Computed values

compound  system  method  remark  vacancy formation energy of Ir [eV]  iridium self-interstitial formation energy [eV]
Ir self-diffusion along the coincidence interface of Ir(111) with Ta-terminated WC-type TaN(0001)  lattices matched 16:13 by surface cells, in-plane rotation 13.9°, TaN lattice strained to fit by 2.7% and 2.7%  DFT-r2SCAN  this method missed its lab check; an idealized interface  1.12  4.15